Simulation summary

HSE06 + spin-orbit coupling run on InGeTe3 [#148] finished: intrinsic Seebeck coefficient along the a axis at 600 K = 0 μV/K, intrinsic Seebeck coefficient along the a axis at 900 K = -89 μV/K, Seebeck coefficient S_c of the undoped material at 600 K = -761 μV/K, Seebeck coefficient S_c of the undoped material at 900 K = -402 μV/K
DFT-r2SCAN run on Sr3CrN3 [P63/m] finished: volume = 20 A^3/atom
DFT-r2SCAN run on Sr6ZrO8 [#225] finished: average linear thermal expansion coefficient at 100 K = 5.5 ppm/°C, average linear thermal expansion coefficient at 200 K = 9.4 ppm/°C, average linear thermal expansion coefficient at room temperature = 10.8 ppm/°C, average linear thermal expansion coefficient at 400 K = 11.4 ppm/°C, average linear thermal expansion coefficient at 500 K = 11.7 ppm/°C, average linear thermal expansion coefficient at 700 K = 12.0 ppm/°C
r2SCAN+U run on CaMn4Si5O15 [#2] (remark: without LO-TO splitting) finished: ω_max(Γ) = 1100 cm-1
DFT-r2SCAN run on TaMnCoGa [#216] finished: second-order elastic constant C11 = 390 GPa, second-order elastic constant C12 = 156 GPa, second-order elastic constant C44 = 144 GPa
HSE06 + spin-orbit coupling run on Ca3SnH2 [Cmcm], holes finished: maximum power factor divided by relaxation time at room temperature = 8.2 ×10¹⁰ W/(m K² s), maximum power factor divided by relaxation time at 600 K = 22 ×10¹⁰ W/(m K² s), maximum power factor divided by relaxation time at 900 K = 34 ×10¹⁰ W/(m K² s)
DFT-r2SCAN run on Cu4SnP10 [#160] (remark: signs depend on the cell's orientation) finished: d15 = 1.0 pC/N, d22 = -0.9 pC/N, d31 = 1.8 pC/N, d33 = 0.4 pC/N
DFT-r2SCAN run on AgIn5Te4Se4 [#111] (remark: By 300 K the gap moves by over half of itself, which is too much for a theory of second order) finished: directionally averaged high-frequency permittivity = 8.60, mean static relative permittivity ε_s = 12.2, mean polar phonon frequency = 19 meV, ⟨ħω_ph⟩ = 15 meV